Relaxed structures from a DFT study of interstitial O near the interface of HfO2/SiO2 on Si(110)

They can include metastable forms and reference structures, such as a clean host or a free molecule. Learned potentials proposed many of the starting structures, and made any amorphous part.

A periodic cell (H4Hf34O131Si122, charge -2), relaxed in HSE06:
291
Lattice="10.8885 0 0 0 11.549 0 -0.6497 0.8591 35.8661" pbc="T T T"
Si 2.408 5.857 0.193
Si 8.025 5.997 0.303
Si 1.18 7.909 0.324
Si 6.719 7.974 0.279
Si 2.555 9.86 0.265
Si 6.769 3.957 0.362
Si 7.915 10.037 0.351
Si 6.509 0.377 0.53
Si 8.116 2.046 0.53
Si 2.6 2.133 0.482
Si 1.241 0.223 0.57
Si 1.122 3.94 0.552
Si 3.937 5.96 2.092
Si 5.315 7.906 2.199
Si 3.898 9.798 2.232
Si 5.359 4.061 2.277
Si 9.343 5.976 2.284
Si 10.723 7.917 2.271
Si 9.329 9.853 2.281
Si 5.194 0.203 2.407
Si 9.447 2.093 2.429
Si 3.938 2.172 2.388
Si 10.774 0.164 2.457
Si 10.702 4.053 2.453
Si 2.599 5.985 4.119
Si 6.676 4.058 4.222
Si 8.01 5.992 4.215
Si 1.193 7.891 4.184
Si 6.625 7.894 4.176
Si 2.576 9.792 4.205
Si 8.011 9.803 4.238
Si 1.247 0.179 4.316
Si 6.649 0.175 4.251
Si 7.997 2.107 4.266
Si 2.541 2.152 4.273
Si 1.212 4.087 4.313
Si 5.296 4.041 6.12
Si 3.95 5.966 6.085
Si 9.363 5.987 6.138
Si 5.305 7.892 6.122
Si 10.734 7.901 6.105
Si 3.949 9.809 6.131
Si 5.293 0.195 6.16
Si 10.717 0.174 6.17
Si 3.937 2.124 6.156
Si 9.373 2.12 6.191
Si 10.72 4.064 6.22
Si 9.334 9.807 6.204
Si 6.639 4.049 8.048
Si 2.614 5.933 8.043
Si 7.965 5.989 8.025
Si 1.279 7.856 7.95
Si 6.666 7.955 8.039
Si 1.22 11.731 8.041
Si 2.564 2.127 8.067
Si 7.994 2.12 8.112
Si 1.206 4.045 8.136
Si 2.583 9.811 8.059
Si 6.666 11.712 8.064
Si 8.104 9.831 8.242
Si -0.083 7.787 9.803
Si 9.409 5.946 9.862
Si 5.246 7.891 9.923
Si -0.172 11.703 9.897
Si 5.24 11.776 9.937
Si 9.412 2.084 10.015
Si 3.891 2.172 10.009
Si 5.302 4.062 9.988
Si 3.911 9.83 10.027
Si -0.169 4.039 10.073
Si 3.892 5.958 10.052
Si 9.582 9.706 10.36
Si 2.382 2.258 11.847
Si 6.859 4.053 11.787
Si 8.098 6.031 11.771
Si 6.675 7.894 11.766
Si 1.184 11.818 11.758
Si 6.594 11.809 11.833
Si 0.972 8.103 11.89
O 10.471 9.336 11.902
Si 8.083 2.062 11.968
Si 2.464 6.15 11.975
Si 2.528 9.876 11.962
Si 7.907 9.873 11.995
Si 1.059 4.168 12.11
Si 5.376 4.148 13.523
Si 5.127 0.474 13.615
Si 3.84 2.391 13.602
Si 5.387 8.006 13.678
Si 9.565 9.629 13.728
Si 4.113 9.935 13.723
Si -0.109 11.691 13.678
Si 4.039 6.035 13.762
Si 9.234 5.95 13.809
Si -0.086 7.684 13.934
Si 9.238 1.867 14.078
Si 10.431 3.972 14.096
O 1.227 0.367 14.705
H 5.925 0.741 14.816
H 8.184 6.078 14.862
O 6.371 8.337 14.964
O 3.295 2.828 15.141
O 5.641 4.016 15.206
O 3.498 5.521 15.284
O 0.835 7.581 15.341
O 8.772 9.446 15.266
O 8.271 1.464 15.408
O 3.828 9.701 15.358
O 0.23 4.218 15.634
Si 4.111 4.09 15.818
Si 7.315 9.259 15.883
O 6.804 10.793 16.147
Si 1.26 11.484 16.233
O 0.511 10.059 16.314
Si 7.609 0.58 16.601
Si 0.978 8.545 16.602
Si 3.456 9.896 16.885
O 2.697 11.328 16.956
O 0.463 1.006 17.097
Si -0.136 4.484 17.159
O 2.471 8.64 17.23
O 7.218 8.514 17.331
O 4.048 3.972 17.426
O 9.404 5.374 17.366
O 6.545 1.433 17.525
O 8.753 11.644 17.667
O -0.001 8.059 17.772
O 10.426 3.139 17.997
O 1.035 5.23 18.011
O 4.539 9.926 18.104
Si 0.462 1.901 18.398
Si 8.646 5.758 18.708
O 7.054 5.884 18.653
O 1.924 2.298 19.003
Si 6.52 1.807 19.096
Hf 6.855 7.953 19.118
O 8.973 7.335 19.17
Hf 3.639 3.719 19.307
Si 10.477 7.996 19.291
O 7.312 3.166 19.361
Hf 9.11 11.142 19.495
Si 1.22 5.514 19.609
Si 4.216 9.487 19.643
O -0.134 1.045 19.684
O 5.008 2.069 19.741
O 4.77 7.913 19.663
O 2.805 5.563 19.845
O 7.698 9.627 19.898
O 7.253 0.62 19.981
O 0.543 6.936 20.047
O 10.359 9.432 20.032
O 8.99 4.996 20.098
O 2.723 9.798 20.126
O 0.56 4.328 20.489
O 5.004 4.788 20.485
Hf 6.981 4.567 20.714
O 5.204 10.129 20.751
O 6.677 6.724 21.018
Hf 1.595 1.49 21.061
O 2.99 2.959 21.121
Hf 4.478 6.646 21.388
Hf 6.896 10.758 21.59
O 9.016 11.292 21.551
O 3.157 12.042 21.784
Hf 4.581 2.107 21.945
Hf 10.081 4.659 21.923
O 3.08 7.972 22.024
O 0.713 11.217 22
O 6.369 3.078 22.066
O 9.523 7.463 22.121
Hf 2.471 10.01 22.124
Hf 9.97 9.443 22.248
O 8.059 5.032 22.521
O 7.777 9.224 22.628
O 5.645 12.018 22.624
O 9.424 2.886 22.707
O 0.994 2.177 22.824
O 3.388 5.586 22.786
Hf 7.707 7.128 22.803
O 0.936 8.792 22.941
O 0.503 5.56 22.983
O 5.585 7.405 23.104
Hf 10.123 0.888 23.228
Hf 1.771 6.987 23.433
O 3.742 2.894 23.711
Hf 7.555 2.909 23.747
O 3.761 10.03 23.755
O 8.215 0.982 23.894
O 9.796 10.515 23.913
O 5.958 4.686 24.455
Hf 3.993 4.836 24.512
Hf 4.849 8.498 24.607
O 6.248 10.136 24.635
Hf 4.938 11.688 24.561
Hf 1.893 2.305 24.724
O 8.31 6.697 24.75
O 6.034 1.873 24.809
O 3.308 7.12 24.832
O 0.179 1.171 25.008
O 3.104 0.784 25.252
O 2.072 4.283 25.258
O 0.672 6.805 25.356
Hf 8.249 10.55 25.39
O 7.926 3.52 25.651
Hf 7.122 5.448 26.01
O 5.846 7.093 25.997
O 9.624 9.177 25.972
Hf 9.774 7.312 26.106
O 8.888 12.019 26.468
O 3.879 5.414 26.646
O 4.474 9.23 26.588
O 5.21 11.81 26.629
Hf 6.423 2.349 26.744
Hf 1.741 5.681 26.79
O 1.588 2.064 26.883
Hf -0.111 12.085 27.04
O 7.333 9.892 27.077
O 4.391 2.569 27.211
O 8.563 6.132 27.326
Hf 3.23 0.81 27.407
O 6.215 4.274 27.416
O 1.717 10.841 27.369
Hf 4.436 7.341 27.451
O 0.131 4.688 27.565
O 2.422 7.544 27.601
Hf 5.679 10.216 27.904
O -0.154 7.432 27.975
Hf 1.099 9.043 28.267
Hf 4.382 4.195 28.427
O 6.823 1.606 28.5
O -0.441 1.776 28.469
O 2.443 4.564 28.467
O -0.509 10.465 28.476
Hf 1.024 3.057 28.7
O 5.321 8.509 28.925
Hf 9.754 5.685 28.977
O 4.884 6.073 29.024
O 4.265 11.447 29.011
O 2.614 1.843 29.266
O 8.244 4.629 29.726
O 8.049 11.296 29.69
Si 9.52 10.657 29.847
Si 7.304 1.155 29.962
O 0.178 4.354 30.127
O 1.731 8.958 30.066
O 4.67 3.304 30.32
O 9.249 9.191 30.366
Hf 4.09 1.15 30.592
O 8.319 2.203 30.621
O 9.709 6.755 30.635
Hf 5.347 7.233 30.63
O 6.016 0.911 30.893
O -0.457 11.51 30.861
O 7.21 7.594 31.007
Si 8.162 3.75 31.069
Si 8.773 7.921 31.213
O 3.977 8.402 31.368
Si 2.384 8.49 31.491
O 0.418 2.329 31.627
Si 0.044 3.91 31.701
Si 5.183 4.052 31.722
O 4.834 5.602 31.696
O 6.78 3.91 31.874
O 1.787 7.046 31.904
Si -0.221 0.911 32.131
O 9.381 4.09 32.1
O 3.297 11.773 32.118
O 1.103 4.668 32.646
O 1.984 9.524 32.646
O 4.422 3.111 32.819
O 8.964 8.323 32.762
O 9.287 1.114 32.933
Si 2.284 11.03 33.142
O 0.874 11.803 33.093
Si 1.28 6.203 33.181
O -0.2 6.615 33.633
Si 9.577 7.676 34.091
Si 8.975 1.149 34.518
Si 4.368 3.063 34.459
O 2.26 6.423 34.463
O 2.747 10.933 34.694
O 8.165 2.492 34.93
O 2.827 3.071 34.933
O 5.139 4.411 34.938
O 8.426 6.89 34.894
H 5.182 8.802 34.942
O 8.186 11.332 34.899
O 5.055 1.695 34.994
O -0.6 8.829 34.967
O -0.484 1.242 35.218
H -0.456 4.63 35.266

A periodic cell (H4Hf34O131Si122, charge +1, net moment 1 μB), relaxed in HSE06:
291
Lattice="10.8885 0 0 0 11.549 0 -0.6497 0.8591 35.8661" pbc="T T T"
Si 2.388 5.855 0.17
Si 2.542 9.863 0.241
Si 8.013 6.002 0.284
Si 1.166 7.914 0.32
Si 6.701 7.977 0.261
Si 7.889 10.041 0.336
Si 6.757 3.965 0.357
Si 6.489 0.387 0.525
Si 8.101 2.049 0.517
Si 2.579 2.14 0.464
Si 1.097 3.944 0.54
Si 1.228 0.225 0.561
Si 3.914 5.967 2.077
Si 5.295 7.909 2.179
Si 3.877 9.805 2.22
Si 5.344 4.071 2.275
Si 9.328 5.988 2.276
Si 10.714 7.921 2.285
Si 9.318 9.861 2.267
Si 5.169 0.209 2.402
Si 9.431 2.102 2.421
Si 3.921 2.186 2.374
Si 10.687 4.059 2.447
Si 10.763 0.17 2.454
Si 2.583 5.991 4.103
Si 6.624 0.194 4.243
Si 6.648 4.079 4.224
Si 7.996 6 4.206
Si 1.18 7.901 4.206
Si 6.602 7.903 4.156
Si 2.561 9.798 4.193
Si 7.982 9.813 4.205
Si 1.237 0.193 4.309
Si 7.973 2.121 4.253
Si 2.533 2.16 4.261
Si 1.198 4.098 4.304
Si 5.274 4.066 6.129
Si 3.9 5.989 6.082
Si 9.351 6.004 6.127
Si 5.269 7.897 6.092
Si 10.732 7.904 6.142
Si 3.918 9.828 6.127
Si 9.343 9.821 6.139
Si 5.269 0.204 6.151
Si 10.709 0.196 6.159
Si 3.916 2.146 6.153
Si 9.351 2.137 6.173
Si 10.707 4.069 6.209
Si 1.192 0.206 8.041
Si 6.636 4.072 8.043
Si 2.553 5.965 8.042
Si 7.984 5.996 8.027
Si 6.593 7.907 8.025
Si 6.62 0.216 8.072
Si 2.555 2.133 8.068
Si 7.991 2.135 8.102
Si 1.184 4.06 8.129
Si 1.213 7.919 8.055
Si 2.569 9.835 8.066
Si 7.971 9.817 8.063
Si 9.393 6.019 9.897
Si 5.198 7.879 9.925
Si 10.675 11.737 9.896
Si 9.381 2.146 10.022
Si 3.912 2.171 9.991
Si 5.313 4.052 9.978
Si 3.879 5.933 9.998
Si -0.15 7.927 9.964
Si 9.32 9.82 9.997
Si 3.892 9.851 10.033
Si 5.273 11.764 9.994
Si -0.178 4.08 10.065
Si 1.175 11.816 11.726
Si 2.407 2.234 11.802
Si 6.834 4.032 11.789
Si 8.062 6.001 11.781
Si 6.608 7.843 11.765
Si 1.23 7.892 11.866
Si 7.942 9.746 11.919
Si 6.671 11.774 11.884
Si 8.106 2.072 11.998
Si 2.521 5.946 11.954
Si 2.502 9.871 11.967
Si 1.001 4.101 12.119
Si 5.36 4.12 13.52
Si 5.146 0.449 13.62
Si 3.831 2.366 13.592
Si 0.041 0.542 13.706
Si 5.296 7.997 13.681
Si 4.058 9.956 13.748
Si 4.009 6.008 13.782
Si 9.25 6.016 13.778
Si -0.048 7.711 13.787
Si 9.299 9.407 13.848
Si 9.212 2.052 14.133
O 9.956 10.856 14.068
Si 10.424 4.075 14.152
O 1.352 0.543 14.71
H 5.805 0.715 14.903
H 8.267 6.218 14.875
O 6.178 8.305 15.016
O 3.297 2.8 15.113
O 5.62 4.008 15.18
O 0.854 7.728 15.184
O 3.466 5.476 15.265
O 8.631 8.97 15.265
O 8.284 1.502 15.394
O 3.8 9.758 15.361
O 0.257 4.295 15.632
Si 4.098 4.054 15.841
Si 7.181 9.153 15.955
O 6.949 10.763 15.995
O 0.556 10.139 16.196
Si 1.301 11.566 16.235
Si 0.958 8.616 16.529
Si 7.668 0.556 16.599
Si 3.438 9.916 16.914
O 2.715 11.367 16.974
O 0.467 1.064 17.073
Si -0.12 4.527 17.182
O 2.438 8.658 17.18
O 9.406 5.393 17.342
O 4.043 3.936 17.42
O 7.059 8.503 17.396
O 6.565 1.363 17.5
O 8.815 11.604 17.619
O -0.062 8.126 17.651
O 10.445 3.168 17.979
O 1.067 5.281 17.975
O 4.528 9.917 18.1
Si 0.475 1.929 18.411
O 7.062 5.899 18.64
Si 8.649 5.769 18.7
O 1.936 2.309 19
Si 6.527 1.788 19.082
O 9.001 7.345 19.132
Hf 6.856 7.936 19.239
Si 10.492 8.035 19.209
O 7.305 3.163 19.302
Hf 3.661 3.712 19.347
Hf 9.13 11.142 19.5
Si 1.26 5.567 19.583
O -0.127 1.054 19.667
O 5.019 2.047 19.718
O 4.775 7.905 19.679
Si 4.242 9.483 19.661
O 2.844 5.573 19.82
O 0.613 7.019 19.939
O 7.749 9.625 19.893
O 7.28 0.614 19.957
O 10.392 9.459 19.967
O 8.998 4.989 20.073
O 2.757 9.81 20.139
O 0.574 4.403 20.454
O 5.025 4.772 20.497
Hf 7.003 4.539 20.706
O 5.275 10.119 20.72
O 6.701 6.706 21.018
Hf 1.622 1.451 21.073
O 3.011 2.941 21.119
Hf 4.488 6.634 21.425
O 9.044 11.289 21.537
Hf 6.936 10.766 21.614
O 3.186 12.026 21.801
Hf 10.101 4.664 21.918
Hf 4.602 2.098 21.976
O 6.405 3.051 22.045
O 3.096 7.963 22.029
O 0.732 11.197 21.985
O 9.546 7.443 22.09
Hf 9.998 9.428 22.234
Hf 2.491 9.992 22.15
O 8.082 5.022 22.507
O 7.8 9.202 22.6
O 5.665 12.003 22.624
O 9.457 2.884 22.697
O 1.022 2.158 22.814
O 3.401 5.571 22.792
Hf 7.742 7.111 22.819
O 0.951 8.776 22.944
O 0.523 5.55 22.984
O 5.613 7.388 23.101
Hf 10.144 0.88 23.235
Hf 1.786 6.973 23.457
O 3.769 2.887 23.71
Hf 7.583 2.903 23.748
O 3.79 10.012 23.762
O 8.236 0.975 23.872
O 9.802 10.492 23.891
O 5.989 4.676 24.448
Hf 4.024 4.835 24.53
Hf 4.888 8.483 24.62
O 6.287 10.118 24.627
Hf 4.971 11.671 24.574
Hf 1.918 2.295 24.73
O 6.06 1.862 24.803
O 8.345 6.7 24.752
O 3.344 7.1 24.834
O 0.205 1.154 25.004
O 3.135 0.775 25.252
O 2.102 4.273 25.264
O 0.699 6.796 25.363
Hf 8.281 10.525 25.41
O 7.957 3.509 25.647
Hf 7.155 5.432 26.017
O 5.873 7.076 25.998
O 9.686 9.184 25.987
Hf 9.806 7.313 26.12
O 8.906 12.013 26.464
O 4.511 9.219 26.591
O 5.248 11.796 26.633
Hf 6.453 2.332 26.745
O 3.906 5.403 26.653
Hf 1.766 5.671 26.802
O 1.609 2.05 26.88
Hf -0.09 12.071 27.045
O 7.366 9.858 27.083
O 4.419 2.554 27.209
O 8.59 6.125 27.33
Hf 3.254 0.797 27.406
O 6.243 4.26 27.412
O 1.741 10.831 27.37
Hf 4.464 7.33 27.458
O 0.154 4.678 27.575
O 2.451 7.535 27.607
Hf 5.713 10.203 27.912
O -0.124 7.419 27.987
Hf 1.127 9.037 28.269
Hf 4.409 4.181 28.423
O 6.84 1.598 28.509
O -0.414 1.759 28.478
O 2.469 4.552 28.472
O -0.484 10.457 28.485
Hf 1.046 3.047 28.693
O 5.337 8.502 28.937
Hf 9.777 5.674 28.982
O 4.914 6.059 29.029
O 4.288 11.43 29.011
O 2.638 1.831 29.263
O 8.262 4.624 29.736
O 8.069 11.287 29.699
Si 9.539 10.648 29.85
Si 7.322 1.147 29.97
O 0.199 4.333 30.138
O 1.757 8.963 30.075
O 4.687 3.29 30.324
O 9.271 9.181 30.371
Hf 4.109 1.135 30.58
O 8.337 2.193 30.634
Hf 5.367 7.228 30.63
O 9.736 6.739 30.654
O 6.032 0.903 30.903
O -0.437 11.494 30.877
O 7.229 7.58 31.021
Si 8.175 3.742 31.074
Si 8.792 7.908 31.207
O 3.998 8.39 31.393
Si 2.406 8.492 31.493
O 0.438 2.32 31.67
Si 0.053 3.899 31.707
Si 5.2 4.05 31.712
O 4.847 5.597 31.705
O 6.794 3.899 31.887
O 1.792 7.053 31.917
Si -0.208 0.9 32.137
O 9.392 4.08 32.115
O 3.296 11.789 32.132
O 1.097 4.669 32.67
O 2.003 9.519 32.663
O 4.43 3.123 32.827
O 8.981 8.317 32.764
O 9.29 1.103 32.937
Si 2.287 11.032 33.134
O 0.865 11.788 33.134
Si 1.29 6.203 33.177
O -0.168 6.632 33.701
Si 9.576 7.678 34.091
Si 4.351 3.074 34.446
Si 8.955 1.15 34.502
O 2.276 6.412 34.476
O 2.752 10.934 34.704
O 8.14 2.492 34.928
O 2.81 3.082 34.936
O 8.422 6.884 34.901
H 5.145 8.805 34.941
O 8.161 11.337 34.903
O 5.026 1.708 35.016
O 5.108 4.419 34.97
O 10.238 8.836 35.014
O -0.531 1.248 35.258
H -0.505 4.62 35.278
